DFT results

* AgPd3S4 [P42/m], v_Pd⁰: r²SCAN+rVV10 change of the net moment by a vacancy 0.00 μB
* Sr2PdAl3 [Cm], v_Pd⁰: r2SCAN change of the net moment by a vacancy 0.00 μB
* MgPdAl [Amm2], v_Al⁰: r2SCAN change of the net moment by a vacancy 0.00 μB
* ZrTa2C3 [C2/m], v_C⁰: r2SCAN change of the net moment by a vacancy 0.00 μB
* Hf3AlC2 MAX phase [P63/mmc], neutral Al vacancy: r2SCAN change of the net moment by a vacancy 0.00 μB
* scheelite-type AgReO4, v_O⁰: r2SCAN change of the net moment by a vacancy 0.00 μB
* BaBe3O4 [P-62c], neutral O vacancy: r2SCAN change of the net moment by a vacancy 0.00 μB
* TiNbN2 [P63/mmc], v_N⁰: r2SCAN change of the net moment by a vacancy 0.02 μB
* SrAg4Al6 [P-6m2], v_Al⁰: r2SCAN change of the net moment by a vacancy 0.00 μB
* Na4SiO4 [P-1], neutral Si vacancy: r²SCAN+rVV10 change of the net moment by a vacancy 0.00 μB
* Bi2Sn3Se6 [R-3m], v_Se⁰: r2SCAN change of the net moment by a vacancy 0.00 μB
* AgIn2AsS2 [I-4m2], v_Ag⁰: r²SCAN+rVV10 change of the net moment by a vacancy 0.00 μB